Simulation summary

- B31 NiSi: isotropic Eliashberg theory in r²SCAN r2SCAN superconducting transition temperature from isotropic Eliashberg theory including any spin-orbit correction 0.0 K